First-principles data

According to r²SCAN, calcium scandium oxide (Ca3Sc4O9) [R3, No. 146] (keeping the Sr3Sc4O9 lattice) has a static εr of 23.
According to r²SCAN, zinc hafnium oxide (ZnHfO3) [R3c, No. 161] (remark: doubtful: two programs disagree under PBEsol) has a static εr of 28.